WN2 in Fd-3m, Mo_{W} center, 1 in 8 by PET-OMat-S (machine-learned potential) => energy of substitution 0.39 eV
Ti5Se4 in I4/m, Na substituting for Ti (7-fold site), 10% Na by DFT (PBEsol) => DOS within ~0.4 eV of EF 0.777 states/eV per atom
Ti2ZnN in P6_3/mmc, Au_{Ti} center, 1 in 16 by r2SCAN+SOC => DOS within ~0.4 eV of EF 0.487 states/eV per atom
InZnBr3 in P1 by HSE06 hybrid DFT => theoretical maximum gap around the Fermi energy 3.447 eV, theoretical HOMO-LUMO energy gap ΔEHL 3.447 eV